Computed values

[r²SCAN] Pd-In compound Pd2In in C2/m: average imaginary part of the interband relative permittivity (800–2500 nm) = 27
[r²SCAN] Mg-Cu-Zn compound Mg5Cu4Zn in P4/mmm: C_abs/V of a small sphere in water (400–700 nm) = 9.5 μm²/μm³, C_abs/V of a small sphere in water (700–1350 nm) = 2.3 μm²/μm³
[r²SCAN] LiTbO2 in Pnma: mean Bader effective charge Q_B of Li = 0.88 e, mean Bader effective charge Q_B of Tb = 2.14 e, mean Bader effective charge Q_B of O = -1.51 e
[r²SCAN] SmBiW2O9 (samarium bismuth tungsten oxide) in Pnma: number of electrons in occupied 5d states per W atom = 3.1, occupied W 5d band center relative to the valence band maximum = -4.19 eV, number of electrons in occupied 2p states per O atom = 4.8, occupied O 2p band center relative to the valence band maximum = -2.47 eV